| Crystal | Case | Theory | Remark | Result |
|---|---|---|---|---|
| S on the Mo site at the (103)[010] symmetric tilt grain boundary in C11b MoSi₂ | one solute atom per 0.99 nm² | PBEsol | not checked against measurements | ΔW_sep per solute atom (Rice-Wang), as-cleaved solute site, negative for embrittlement -4.72 eV |
| hydrogen at the coincidence-lattice interface of iridium (111) with the (0001) face of β-phase Si₃N₄ | one solute atom per 1.60 nm², matched at 25:3 surface cells, rotated by 30°, Si3N4 strained by 3.2% and 3.2% | PBEsol | the same calculation in r2SCAN missed its lab check; an idealized interface, with no sites tried inside the Si3N4 | effect of solute on work of separation, per solute atom, Rice-Wang (positive = cohesion-enhancing, negative = embrittling), Ir-side fracture surface carrying the solute -0.10 eV |
| Co_Al at the Σ3 (112)[11̄0] STGB in CsCl-type RuAl | one solute atom per 0.87 nm² | PBEsol | not checked against measurements | free-surface minus interface segregation energy per solute atom (Rice-Wang, negative = embrittling), with the most stable site on either fracture surface 0.38 eV |
| In-doped Σ9 (221)[11̄0] symmetric tilt grain boundary in bcc Mo | one solute atom per 0.89 nm² | RPBE | only its sign in r2SCAN was checked against measurements | ΔW_sep per solute atom (Rice-Wang), as-cleaved solute site, negative for embrittlement -0.96 eV |